Simulation summary

## SrVO3Cl [Pnma]
HSE06 results
electronic permittivity: 3.70
refractive index: 1.92
birefringence: 0.266
reflectance below the gap: 0.100
electronic polarisability: 10.5 Å³ per formula unit

## LaCoC2 [Cc]
HSE06 + SOC results
undoped conductivity over relaxation time (300 K): 0.014 ×10¹⁸ per Ω m s
undoped conductivity over relaxation time (600 K): 0.66 ×10¹⁸ per Ω m s
undoped conductivity over relaxation time (900 K): 2.8 ×10¹⁸ per Ω m s

## monoclinic Gd2MoO6
r2SCAN results
percent change of axes for 1 percent of volume (a): 0.40
percent change of axes for 1 percent of volume (b): 0.36
percent change of axes for 1 percent of volume (c): 0.31

## Mg3WN4 [Pmn2_1]
r2SCAN results
rms displacement along one axis (N, 0 K): 5.2 pm
rms displacement along one axis (N, 300 K): 7.2 pm
rms displacement along one axis (Mg, 0 K): 5.0 pm
rms displacement along one axis (Mg, 300 K): 7.5 pm
rms displacement along one axis (W, 0 K): 2.6 pm
rms displacement along one axis (W, 300 K): 5.4 pm

## Ag2InBSe4 [I-4], at T = 300 K
r2SCAN results
cubic forces at classical thermal displacements percent of harmonic: 20
four phonon percent of heat carrying phonons scattering: 28
tunnelling percent of conductivity: 26

## Ga2Se2S [Cc]
HSE06 results
electronic permittivity: 6.14
refractive index: 2.48
birefringence: 0.077
reflectance below the gap: 0.180
electronic polarisability: 18.1 Å³ per formula unit

## Ta2PdS6 [C2/m]
PBEsol + SOC results
plasma energy: 2.2 eV
root mean square Fermi speed: 0.49 ×10⁶ m/s
states of both spins at Fermi level: 0.15 per eV per atom
electron phonon coupling lambda: 0.30
transport electron phonon coupling: 0.37
phonon energy below which half of the transport coupling lies: 17 meV

## Pr3NbO4Cl6 [P6_3/m]
r2SCAN results
remark: has imaginary modes
most imaginary phonon frequency: -108 cm-1
highest phonon frequency: 876 cm-1